First-principles data

rigid-ion Morse (force field) predicts that GeSiO4 [P-3m1] has a volume of 19 Å³/atom. r2SCAN gives HfSi5N8 [Pm] a calculated smallest direct gap of 3.420 eV. GLLB-SC gives GaAlN2 [P3m1] a calculated band gap of 4.1 eV. PBEsol gives Pb2ScNbO6 [P4/mmm] (remark: doubtful) a hole mass (harmonic mean over directions) of 0.458 m_e.